Calculated properties

a slab model of the monoclinic HfO2 (-101) surface (P21/c, free-standing, 8 cation layers) (35 Å² surface cell, 1 HCl added to each of the top and bottom faces) was studied in r2SCAN+rVV10 (remark: not checked against measurements), where its effective co-ordination number of cation layer 1, counting inwards from each face and averaging the two equals 5.7, its effective co-ordination number of cation layer 2, counting inwards from each face and averaging the two equals 6.7, its effective co-ordination number of cation layer 3, counting inwards from each face and averaging the two equals 6.7 and its effective co-ordination number of cation layer 4, counting inwards from each face and averaging the two equals 6.8.

Within r2SCAN+rVV10, a slab model of the monoclinic ZrO2 (001) surface (P21/c, free-standing, 6 cation layers) (ε_∥ = +1.5% (biaxial), no surface passivation) (remark: not checked against measurements) is found to have an effective co-ordination number of cation layer 1, counting inwards from each face and averaging the two of 4.8, an effective co-ordination number of cation layer 2, counting inwards from each face and averaging the two of 6.2 and an effective co-ordination number of cation layer 3, counting inwards from each face and averaging the two of 6.5.